{"formula": "β-trisilicon tetranitride", "case": "missing Si atom, charge -1, spin 1/2, about C1 symmetry, nucleus: N with 2 Si at 1.69 Å, with the most spin", "xc": "r²SCAN on HSE06 geometries", "remark": "in a test radical the isotropic part was over 25% off the all-electron value", "isotropic ¹⁴N hfcc [MHz]": 52.9, "b(¹⁴N) in A∥ = a + 2b [MHz]": 35.3}